Computed values

When V_S× (6-fold site) in SnNb6S8 in P-3 (cell size N_atoms = 30) is calculated with PBEsol (remark: doubtful), the DOS within ~0.4 eV of EF is 0.346 states/eV per atom.
We ran optB88-vdW on Ir_Al in AlCr2C MAX phase in P63/mmc (1 of 8 replaced) and found that its DOS within ~0.4 eV of EF is 0.945 states/eV per atom, its spin polarisation in the vicinity of the Fermi level is 0.01 %, its total magnetization of the cell is 0.285 Bohr magnetons and its maximum local spin moment is 0.055 Bohr magnetons.
We ran HSE06 on Al_Zn in ZnYGe in P63/mmc (1 of 12 replaced) and found that its DOS within ~0.4 eV of EF is 0.203 states/eV per atom.
We ran OFR2 on SnPt3Sr2 in R-3m and found that its DOS within ~0.4 eV of EF is 0.451 states/eV per atom.